Computed values

Q: What does DFT-r2SCAN give for cubic Ir3In3Ge4 (111) (space group Im-3m)?
A: The work function is 4.3 eV.

Task: estimate the DFT-r2SCAN result for LaTe (space group P-6m2) (remark: the magnetic order is undecided).
Answer: largest atomic moment 0.34 μB, magnetisation 0.15 T, size of the spin polarisation at Fermi level 16 % and lead of parallel spins over the best other order -0.2 meV per magnetic atom

Task: estimate the DFT-r2SCAN result for triclinic Li7AlGe2P6 (-122) (space group P1).
Answer: surface energy 0.6 J/m2

Task: estimate the r²SCANh result for trigonal Ca5Ta4O15 (space group P-3c1).
Answer: theoretical least direct gap 4.75 eV, theoretical band gap with spin-orbit coupling 4.63 eV, density 6.42 g/cm³ and energy above competing phases 60 meV/atom

Q: What does r²SCAN+rVV10 give for monoclinic Fe2VSe3 (10-1) (space group P21/m)?
A: The surface energy is 0.2 J/m2.

Q: What does DFT-r2SCAN give for LiPdH2 (space group P4/mmm)?
A: The volume is 9 Å³/atom.

Task: estimate the r²SCAN+rVV10 result for rhombohedral Y4BiPdSe3 (space group R3m).
Answer: density 6.90 g/cm³, energy above competing phases 141 meV/atom, cohesive energy 5.19 eV/atom and states at Fermi level 0.48 per eV per atom

Task: estimate the perturbation theory (r²SCAN) result for BaBeSiSe4 (space group Ama2) (temperature: 300, bands: hse06, carriers: holes, doping: 19).
Answer: electronic permittivity, as AMSET was given it 5.0